Computed values

| crystal | symmetry | case | method | electron affinity [eV] |
|---|---|---|---|---|
| Rb2K2CdP2 | R-3m | (11-20) surface, 8.7 Å film | DFT (PBEsol) | 2.42 |
| Sc2CS(11-20) | #194 | film 8.5 angstroms in thickness | DFT (r2SCAN) | 3.70 |